First-principles data

When the zirconium–vacancy complex (Zr_Ga–V_Ga) in beta-Ga2O3 (4-fold O-coordinated Ga site (mean distance 1.84 Å) and 4-fold O-coordinated Ga site (mean distance 1.84 Å), total magnetic moment 1 μB for q = -1 and 0 μB for q = -2, metastable configuration for q = -1) is calculated with HISS + one-dimensional multiphonon theory with HSE06 coupling (remark: it has rearranged away from the named sites; one charge is never the lowest (negative U); such values missed their lab check badly, and real capture can be far faster), the direct multiphonon capture cross-section at 300 K (electron capture at charge -1) is 1.8e-22 cm².

We ran HSE06 + one-dimensional multiphonon theory on a pair made of vanadium on the silicon site and the carbon vacancy in 4H-SiC (on the hexagonal C and hexagonal Si sites, net moment 1 μB at charge 0 and 0 μB at charge -1) (remark: the spin is unsure; a lower electronic state was found; the carrier changes its orbital on the way; such values missed their lab check badly, and real capture can be far faster) and found that its direct multiphonon capture cross-section at 300 K (electron capture at charge 0) is 1.2e-19 cm², its direct multiphonon capture cross-section at 150 K (electron capture at charge 0) is 5.2e-20 cm², its direct multiphonon capture cross-section at 450 K (electron capture at charge 0) is 2.8e-19 cm², its direct multiphonon capture coefficient at 300 K (electron capture at charge 0) is 2.3e-12 cm³/s and its activation energy of the capture cross-section near 300 K (electron capture at charge 0) is 0.05 eV.